Bi₂GaSbTe₆, isolated sheet by PBE => mean distance to the nearest neighbour 2.933 Å, height between the outermost atoms 7.653 Å, lattice constant a 4.264 Å, lattice constant b 7.549 Å, mean distance from the Ga site to its 6 nearest neighbours 3.027 Å
vanadium sulfide VS₂, isolated sheet, lattice fixed to that of WS₂ by PBE => mean distance to the nearest neighbour 2.366 Å, height between the outermost atoms 2.976 Å, mean distance from the V site to its 6 nearest neighbours 2.366 Å
Sr2GaMnO5F in Pmmm, +1.5% shear strain between [100] and [001] by PBEsol (remark: not the ground state) => mean distance to the nearest neighbour 2.042 Å, shortest distance from Sr to its first shell of neighbours 2.607 Å, longest distance from Sr to its first shell of neighbours 2.806 Å
CrVO4 in I41md, +2.25% shear strain between [100] and [001] by PBE => mean distance to the nearest neighbour 1.849 Å, shortest distance from V to its first shell of neighbours 1.784 Å, longest distance from V to its first shell of neighbours 2.165 Å
triclinic Sb₄SeTe₅ in P1, biaxially strained by +1% in the (010) plane, cell otherwise fixed by r2SCAN+D3(BJ) => mean distance to the nearest neighbour 2.956 Å, shortest distance from Se to its first shell of neighbours 2.749 Å, longest distance from Se to its first shell of neighbours 2.868 Å
hexagonal lanthanum manganese silicide LaMn₃Si₂ in P6/mmm, lattice fixed to that of LaOs₃Si₂ by PBEsol => mean distance to the nearest neighbour 2.584 Å, mean distance from the Mn site to its 8 nearest neighbours 2.621 Å
Nb2Ru3Co3 in P-4m2, +1% uniaxial strain along [100], other dimensions held by PBEsol => mean distance to the nearest neighbour 2.615 Å, shortest distance from Nb to its first shell of neighbours 2.599 Å, longest distance from Nb to its first shell of neighbours 2.680 Å
cubic Pt-Fe-Ni compound PtFeNi₆ in Fm-3m, biaxially strained by +1.5% in the (001) plane, cell otherwise fixed by PBEsol => mean distance to the nearest neighbour 2.529 Å, shortest distance from Ni to its first shell of neighbours 2.529 Å, longest distance from Ni to its first shell of neighbours 2.548 Å